Calculated properties

We ran r2SCAN+U+rVV10 on CuFe2Cl6 (space group Cc) and found that its 3d orbital population per Cu atom (occupied states) is 9.4, its normalized first moment of the occupied Cu 3d projected density of states about the VBM is -1.94 eV, its 3d orbital population per Fe atom (occupied states) is 6.2, its normalized first moment of the occupied Fe 3d projected density of states about the VBM is -4.03 eV, its 3p orbital population per Cl atom (occupied states) is 5.6 and its normalized first moment of the occupied Cl 3p projected density of states about the VBM is -2.84 eV.
We ran r2SCAN+rVV10 on C9H19NO7 (space group P1) and found that its 2p orbital population per N atom (occupied states) is 2.6 and its normalized first moment of the occupied N 2p projected density of states about the VBM is -5.78 eV.
When Ba2CaPt4Ga3 (space group P-4m2) is calculated with r²SCAN, the 5p orbital population per Ba atom (occupied states) is 5.9, the DOS-weighted average of E − E_F over occupied Ba 5p states is -13.59 eV, the 5d orbital population per Pt atom (occupied states) is 9.2, the DOS-weighted average of E − E_F over occupied Pt 5d states is -3.24 eV, the 4s orbital population per Ga atom (occupied states) is 1.4 and the DOS-weighted average of E − E_F over occupied Ga 4s states is -6.51 eV.
We ran r2SCAN+rVV10 on Rb3PrAc2S6 (space group C2/m) and found that its 4p orbital population per Rb atom (occupied states) is 6.0, its normalized first moment of the occupied Rb 4p projected density of states about the VBM is -9.72 eV, its 5d orbital population per Pr atom (occupied states) is 1.7, its 6d orbital population per Ac atom (occupied states) is 1.8, its 5f orbital population per Ac atom (occupied states) is 0.5 and its normalized first moment of the occupied Ac 5f projected density of states about the VBM is -1.85 eV.
We ran r²SCAN on V4Pt5Zn (space group P4/mmm) and found that its 3d orbital population per V atom (occupied states) is 3.9, its DOS-weighted average of E − E_F over occupied V 3d states is -1.90 eV, its 5d orbital population per Pt atom (occupied states) is 8.9, its DOS-weighted average of E − E_F over occupied Pt 5d states is -4.21 eV, its 3d orbital population per Zn atom (occupied states) is 10 and its DOS-weighted average of E − E_F over occupied Zn 3d states is -7.59 eV.
We ran r²SCAN on Zr2ON2 (space group P1) and found that its 4d orbital population per Zr atom (occupied states) is 1.9, its normalized first moment of the occupied Zr 4d projected density of states about the VBM is -3.18 eV, its 2p orbital population per O atom (occupied states) is 4.9, its normalized first moment of the occupied O 2p projected density of states about the VBM is -4.01 eV, its 2p orbital population per N atom (occupied states) is 4.2 and its normalized first moment of the occupied N 2p projected density of states about the VBM is -2.07 eV.
We ran r2SCAN+rVV10 on (ClO2)RhF5 (space group P2_1/c) and found that its 2p orbital population per F atom (occupied states) is 5.5 and its normalized first moment of the occupied F 2p projected density of states about the VBM is -3.79 eV.
We ran r²SCAN on Cu3(P2O7)2 (space group P2_1/c) and found that its 3d orbital population per Cu atom (occupied states) is 9.0, its DOS-weighted average of E − E_F over occupied Cu 3d states is -2.84 eV, its 3p orbital population per P atom (occupied states) is 1.1, its DOS-weighted average of E − E_F over occupied P 3p states is -6.04 eV, its 2p orbital population per O atom (occupied states) is 5.0 and its DOS-weighted average of E − E_F over occupied O 2p states is -3.75 eV.
When ScTi2NiCu2Al3 (space group Amm2) is calculated with r²SCAN, the 3d orbital population per Sc atom (occupied states) is 1.9, the DOS-weighted average of E − E_F over occupied Sc 3d states is -1.85 eV, the 3d orbital population per Ti atom (occupied states) is 2.9, the DOS-weighted average of E − E_F over occupied Ti 3d states is -1.46 eV, the 3d orbital population per Ni atom (occupied states) is 8.9 and the DOS-weighted average of E − E_F over occupied Ni 3d states is -2.43 eV.
We ran r²SCAN on In5Ga2Sn (space group P-1) and found that its 5s orbital population per In atom (occupied states) is 1.2, its DOS-weighted average of E − E_F over occupied In 5s states is -4.76 eV, its 5p orbital population per In atom (occupied states) is 1.7, its DOS-weighted average of E − E_F over occupied In 5p states is -3.63 eV, its 4s orbital population per Ga atom (occupied states) is 1.2 and its DOS-weighted average of E − E_F over occupied Ga 4s states is -5.60 eV.
We ran r²SCAN on LaRhCuGa2 (space group P4/nmm) and found that its 5d orbital population per La atom (occupied states) is 2.1, its DOS-weighted average of E − E_F over occupied La 5d states is -2.59 eV, its 4f orbital population per La atom (occupied states) is 0.2, its DOS-weighted average of E − E_F over occupied La 4f states is -1.76 eV, its 4d orbital population per Rh atom (occupied states) is 8.3 and its DOS-weighted average of E − E_F over occupied Rh 4d states is -2.55 eV.
When C13H10N2O8 (space group P-1) is calculated with r2SCAN+rVV10, the 2p orbital population per C atom (occupied states) is 2.5, the normalized first moment of the occupied C 2p projected density of states about the VBM is -4.95 eV, the 1s orbital population per H atom (occupied states) is 0.6, the normalized first moment of the occupied H 1s projected density of states about the VBM is -6.83 eV, the 2p orbital population per O atom (occupied states) is 4.7 and the normalized first moment of the occupied O 2p projected density of states about the VBM is -3.31 eV.
When LaScIn (space group P4/nmm) is calculated with r²SCAN, the 5d orbital population per La atom (occupied states) is 2.1, the DOS-weighted average of E − E_F over occupied La 5d states is -1.18 eV, the 4f orbital population per La atom (occupied states) is 0.1, the DOS-weighted average of E − E_F over occupied La 4f states is -0.83 eV, the 3d orbital population per Sc atom (occupied states) is 1.7 and the DOS-weighted average of E − E_F over occupied Sc 3d states is -1.07 eV.
When Nb5Sn2Ge (space group I4/mcm) is calculated with r²SCAN, the 4d orbital population per Nb atom (occupied states) is 4.3, the DOS-weighted average of E − E_F over occupied Nb 4d states is -2.21 eV, the 5s orbital population per Sn atom (occupied states) is 1.2, the DOS-weighted average of E − E_F over occupied Sn 5s states is -8.49 eV, the 5p orbital population per Sn atom (occupied states) is 2.8 and the DOS-weighted average of E − E_F over occupied Sn 5p states is -3.39 eV.
We ran r²SCAN on Sr2Au3In4Bi (space group P-4m2) and found that its 6s orbital population per Bi atom (occupied states) is 1.7, its DOS-weighted average of E − E_F over occupied Bi 6s states is -11.17 eV, its 6p orbital population per Bi atom (occupied states) is 3.4 and its DOS-weighted average of E − E_F over occupied Bi 6p states is -3.53 eV.
We ran r²SCAN on Ag2HgCl2F2 (space group C2/m) and found that its 4d orbital population per Ag atom (occupied states) is 9.9, its normalized first moment of the occupied Ag 4d projected density of states about the VBM is -1.30 eV, its 5d orbital population per Hg atom (occupied states) is 9.9, its normalized first moment of the occupied Hg 5d projected density of states about the VBM is -5.73 eV, its 3p orbital population per Cl atom (occupied states) is 5.6 and its normalized first moment of the occupied Cl 3p projected density of states about the VBM is -2.93 eV.